{"formula": "the gas-phase insertion Si(CH3)4 + GeH2 → CH3GeH2Si(CH3)2CH3", "xc": "transition-state theory with Eckart tunneling on ωB97M-V//ωB97X-D3(BJ)", "remark": "this method missed its lab check on rates; may be far slower at low pressure", "log10 of the rate constant in cm³ molecule⁻¹ s⁻¹ (100 °C, high-pressure limit)": -24.6, "log10 of the rate constant in cm³ molecule⁻¹ s⁻¹ (200 °C, high-pressure limit)": -22.3, "log10 of the rate constant in cm³ molecule⁻¹ s⁻¹ (300 °C, high-pressure limit)": -20.8, "log10 of the rate constant in cm³ molecule⁻¹ s⁻¹ (400 °C, high-pressure limit)": -19.7}
{"formula": "vitreous Si4O5N2", "case": "reaction Si-N + HCl → Si-Cl + H-N of one molecule with one Si-N bond, at one 1.62 Å bond picked for a low transition state, with the attacked Si bonded to 4 N, and the leaving N to 2 Si at an angle of 142° to the bond", "xc": "r²SCAN+rVV10", "remark": "barely checked against measurements; a learned potential made the glass; probably about 0.2 eV too low, to judge by coupled cluster on molecules; next to no barrier is left with zero-point energy; the attacked bond doesn't fully break", "activation barrier (from the molecule's lowest state beside the bond) [eV]": 0.04}
{"formula": "aqueous Ti-O scission with OH⁻ as the etching species (Ti(OH)3-OTi(OH)3 cluster for TiO2)", "case": "no further explicit waters, etchant at 1 mol/L, hydrolysis", "xc": "r²SCAN-D4/SMD//B3LYP-D4", "remark": "this method missed its lab check; the change with temperature is unreliable; the metal has fewer neighbors than in many solids, so may react far more easily than its film; the metal may hold too few waters; with so few waters the barrier may be far off; ωB97M-V's barriers on metals are below measured ones; forms with a further bridge, which can be much lower, were left out", "log10 of the Eyring rate per bond in s⁻¹ (80 °C, 1 mol/L of etchant)": 7.6}
{"formula": "dissociation of adsorbed RhCl(CO)2 into adsorbed RhCl(CO) and CO on the Al/Rh-terminated RhAl(110) surface bearing 5.9 Cl atoms per nm²", "case": "1.01 nm² cell", "xc": "optB88-vdW//rev-vdW-DF2", "remark": "the same calculation in rev-vdW-DF2 missed its lab check on clean surfaces' barriers; an adsorbed state may be short-lived", "activation barrier from the adsorbed reactant [eV]": 0.70}
{"formula": "the 180° domain wall on (010) in polar orthorhombic (Pca21) Hf0.944La0.028Ta0.028O2", "case": "with the tetragonal pattern kept and the polar layers in register, one random arrangement of 216 sites", "xc": "PBEsol on r²SCAN+rVV10 geometries", "remark": "not checked against measurements; its three steps pass no Ta", "mean barrier for the wall to move one step, held flat (with oxygen staying in its cation tetrahedron) [mJ/m²]": 68}
{"formula": "one Ti atom adsorbed on the Ag(111) slab with an applied equibiaxial tensile strain of 3%", "xc": "DFT (PBEsol)", "remark": "not checked against measurements", "hopping diffusion barrier in the easiest direction [eV]": 0.028}
{"formula": "baddeleyite-type HfO2", "case": "Y-N pair (YHf–NO), charge +3, spin 1/2, on the O site with 3 Hf at a mean 2.08 Å, about C1 symmetry, nucleus: Hf with 7 O at 2.02 to 2.26 Å and 1 N at 2.58 Å, 2.58 Å from the atom with the most spin", "xc": "PBEsol on HSE06 geometries", "remark": "the isotropic part lacks core polarization", "isotropic ¹⁷⁷Hf hyperfine coupling a [MHz]": 20.9, "axial ¹⁷⁷Hf hyperfine coupling b (A∥ = a + 2b) [MHz]": 1.31}
{"formula": "the aqueous equilibrium [Au(C2O4)(H2O)2]⁺ + C2O4²⁻ ⇌ [Au(C2O4)2]⁻ + 2 H2O", "case": "ligand, in any protonation state: oxalate", "xc": "r²SCAN-D4/SMD//B3LYP-D4 with no outer waters", "remark": "the same calculation in ωB97M-V/SMD missed its lab check; the method's mean absolute error on like measurements is 10.1 log units", "log10 of the binding constant at 25 °C": 30.3}
{"formula": "non-defective Si–O bond near the interface of HfO2/SiO2 on strained Si0.75Ge0.25(001) (lattice-matched to Si)", "case": "1.7 Å into the amorphous SiO2 from interface 1, the upper (001) face of Si0.75Ge0.25 against SiO2, total charge 0, reaction: among the atoms of Si-O + H2O, a step that breaks Hf-O and O-H and forms O-H and Si-O", "xc": "hybrid DFT (HSE06)", "remark": "one path at one site in one model; an end point may not be fully relaxed; not checked against measurements", "energy of the initial state relative to the neutral site alone and H2O in the gas [eV]": -1.46, "energy of the final state relative to the neutral site alone and H2O in the gas [eV]": 0.95}
{"formula": "H2O2* dissociation to 2 OH* on Mo(110) pre-covered with 10.7 O atoms/nm²", "case": "1.12 nm² cell", "xc": "harmonic transition-state theory on rev-vdW-DF2", "remark": "this method missed its lab check on clean surfaces' barriers; the layer has a lower arrangement that the search missed; no saddle, as the path falls straight to the products", "log10 of the backward rate constant in s⁻¹ (300 °C, per site at unit coverages)": -30.8}
{"formula": "a-In-Zn-O (cation ratio In:Zn = 5:1)", "case": "O atom (neighbours Zn at 2.09 Å (which has 4 O), In at 2.11 Å (5 O), Zn at 2.15 Å (5 O), In at 2.17 Å (6 O)), defect-free, quenched sample 3", "xc": "HSE06 ΔSCF on r²SCAN geometries", "remark": "not checked against measurements; a learned potential made the glass", "core-level O 1s binding-energy shift (relative to its element's mean in the defect-free film) [eV]": -0.22}
{"formula": "Si–Si bond scission by OH⁻ in water for the silicon model cluster SiH(SiH3)2–SiH3", "case": "3 further explicit waters, etchant at 1 mol/L, associative path", "xc": "ωB97M-V/SMD//B3LYP-D4", "remark": "this method missed its lab check", "electronic energy of the second transition state relative to the separated reactants (Si-Si breaks) [kJ/mol]": -7.0}